{"compound": "MgSr5", "space_group": "P4/mmm", "method": "GGA-PBEsol", "remark": "doubtful: two programs disagree under PBEsol", "Drude ħω_p (c-axis component) [eV]": 1.690, "ρ0λ along c [10⁻¹⁶ Ω m²]": 42.62}
{"compound": "Y5Ag", "space_group": "P4/mmm", "method": "r²SCAN", "remark": "doubtful", "Drude ħω_p (c-axis component) [eV]": 2.226}